Computed values

Au2PdAg [F-43m] by PET-OMat-S (machine-learned potential) (remark: without LO-TO splitting) → highest optical phonon frequency at Γ 153 cm-1
GaBNP [P-6m2], biaxially strained by +1% in the (0001) plane by PET-OMat-S+D3(BJ) (machine-learned potential) (remark: without LO-TO splitting) → highest optical phonon frequency at Γ 934 cm-1